Computed values

compound  space group  case  theory  remark  result
Cu1 Mo1 O4  Cmcm, No. 63  (1 1 0) facet, 9.6 Å film  HISS  -  E_vac − E_CBM 3.3 eV
Ca5 Ir2 O12 Sr1  P1, No. 1  -  DFT (r2SCAN)  -  average nearest-neighbor distance around Sr (CN = 6) 2.453 Å
Pb4S2SeTe  R-3m  -  r2SCAN+rVV10  -  calculated bandgap 0.7 eV
FeCo3Pd2  P3m1  (11-20) surface, 6.5 Å film  DFT-LDA  -  magnetic moment per atom 1.5 μ_B/atom
LaZrCu  Cmcm  (001) surface, 4.9 Å film  DFT (PBEsol)  -  work function 3.2 eV
Hg1 Se1 Te7 Zn7  Pm, No. 6  neutral Te-site vacancy (site 2 of 7), 32-atom cell  DFT (r2SCAN)  -  calculated largest spacing between adjacent energy levels near the Fermi level 1.125 eV; calculated E_gap (HOMO-LUMO) 1.125 eV
Mn1 Ni1 Sn1  P6_3/mmc, No. 194  -  DFT (r2SCAN)  -  magnetic moment per atom 1.3 μ_B/atom
Pb7 S8 Sn1  I4/mmm, No. 139  -  MS-PBEl  -  calculated E_gap (HOMO-LUMO) 0.162 eV
Ge2 Nb1 Sb2 Zr1  P4mm, No. 99  neutral Zr on the Ge site, 24-atom cell, from the pure elements  OFR2  doubtful: it includes the strain energy of another functional's geometry  energy of formation 1.7 eV
Ba3 La1 Te4  Cmmm, No. 65  K replacing Ba (site 1 of 2), 1 in 12  vdW-DF-cx  doubtful: it includes the strain energy of another functional's geometry  substitution energy 0.7 eV
Hf3CoSi3  C2/m  Ge substituting for Si (next to 3 Co, 5 Hf and 1 Si), 1 in 18  DFT (PBEsol)  -  DOS within ~0.4 eV of E_F 0.512 states/eV per atom
Ga2Al3As3Sb2  Imm2  (100) surface, 6.2 Å film  DFT (r2SCAN)  -  E_vac − E_CBM 4.9 eV
Hg1 Tl1  -  (110) film, about 11 Å thick, with Li for the outermost Hg  DFT (PBEsol)  -  mean NN distance 2.989 Å; vertical distance between the top and bottom atoms 7.442 Å; nearest-neighbour separation between a substitutional atom and the host film 2.904 Å
Cu3 Ni1  Pmmn, No. 59  (0 0 1) facet, 17.2 Å film  DFT (PBEsol)  -  DOS within ~0.2 eV of E_F 0.452 states/eV per atom
Ag2 Au1 In1  I4/mmm, No. 139  (1 0 0) facet, 8.2 Å film  DFT (r2SCAN)  doubtful  DOS within ~0.2 eV of E_F 0.368 states/eV per atom
Ge1 In1 Na1  F-43m, No. 216  neutral In-site vacancy, 24-atom cell  DFT (PBEsol)  -  DOS within ~0.4 eV of E_F 0.275 states/eV per atom
Au1 Nb2  -  (100) film, about 8 Å thick, with W for the outermost Nb  AM05  -  calculated bandgap 0.0 eV
MgScCo4B4  P4/mmm  neutral B vacancy (site 1 of 2), 40-atom cell, from the pure elements  DFT (PBEsol)  -  energy of formation 2.1 eV
As1 Pd14 Zn1  Amm2, No. 38  neutral Pd-site vacancy (site 5 of 7), 32-atom cell, from the pure elements  DFT (r2SCAN)  -  energy of formation 1.2 eV
Au1 In2 La3 Mg3  P-62m, No. 189  (10-10) facet, 13.3 Å film  DFT (r2SCAN)  -  work function 2.9 eV
V2GaC  P63/mmc  (10-10) surface, 12.6 Å film  r2SCAN+SOC  -  DOS within ~0.2 eV of E_F 0.704 states/eV per atom
La2PdGa10  I4/mmm  (101) surface, 4.3 Å film  hybrid DFT (HSE06)  -  work function 4.0 eV
Au1 Co1 S2  R-3m, No. 166  -  SevenNet-0 (machine-learned potential)  -  Voigt–Reuss–Hill shear modulus 19.65 GPa; polycrystalline Young's modulus (Hill) 55.37 GPa; elastic stiffness constant C11 113.4 GPa; elastic stiffness constant C12 71.91 GPa; elastic stiffness constant C13 94.19 GPa; elastic stiffness constant C33 249.1 GPa
TeSO4  Ima2  -  SevenNet-0 (machine-learned potential)  -  V/N 16 Å3/atom
Hg2 Mg1 S1 Te2  Cm, No. 8  Se replacing Te (next to 3 Hg and 1 Mg), 1 in 12  DFT (r2SCAN)  -  unit-cell edge length a 14.70 Å; cell length b 4.470 Å; cell parameter along the c axis 6.231 Å; average distance from the dopant site to its 4 nearest neighbors 2.682 Å; ΔV/V (per-atom volumes) -1.113 %
MgHg2S3  Cmc21  Br substituting for S (next to 3 Hg and 1 Mg), 1 in 18  rev-vdW-DF2  -  calculated largest spacing between adjacent energy levels near the Fermi level 0.644 eV; calculated E_gap (HOMO-LUMO) 0.000 eV
α-Sr2VO4  I4/mmm  Cu substituting for V, 1 in 5  DFT (r2SCAN)  -  unit-cell edge length a 3.853 Å; cell parameter along the c axis 12.47 Å; average distance from the dopant site to its 6 nearest neighbors 2.042 Å; ΔV/V (per-atom volumes) 1.186 %
U2Ru2Sn  P4/mbm  Zn substituting for Sn, 1 in 6  PET-OMat-S (machine-learned potential)  -  substitution energy 0.7 eV
La8 N1 P3 S3  R-3m, No. 166  -  DFT (r2SCAN)  -  DOS within ~0.4 eV of E_F 0.602 states/eV per atom
Ti2NbAl9  I4/mmm  neutral Ti vacancy, 48-atom cell, from the pure elements  DFT (r2SCAN)  -  energy of formation 2.8 eV
Ga6 Rh4 Sr1  P-6m2, No. 187  neutral interstitial H atom, 33-atom cell  hybrid DFT (HSE06)  -  DOS within ~0.4 eV of E_F 0.319 states/eV per atom
Ge2 La2 Pd1  C2/m, No. 12  neutral interstitial H atom, 30-atom cell  DFT (r2SCAN)  -  displacement d_max of the most displaced host atom 0.180 Å